Computed values

Compound; Symmetry; Method; Remark; θ_D from elastic constants [K]
monoclinic CoPtNi₆Si₈; #6; GFN1-xTB (tight binding); doubtful: it relaxed to a cell whose proportions differ from the given one's by over 8%; 333.6
SnHfGeSiO8; Pmmm; SevenNet-l3i5 (machine-learned potential); -; 582.1
orthorhombic ZrTiN; #31; DFT-PBE; -; 550.0
monoclinic InGaAlN₃; #4; SevenNet-l3i5 (machine-learned potential); -; 541.0
monoclinic In₅GaAs₆; #8; PET-OMat-S (machine-learned potential); -; 243.4
rhombohedral InAlO₃; #167; DFT-PBEsol; -; 539.0
hexagonal LaPd₃Pt₂; #191; PET-OMat-S (machine-learned potential); -; 248.1
tetragonal ordered Si₀.₇₅Ge₀.₂₅; #115; SevenNet-l3i5 (machine-learned potential); -; 454.5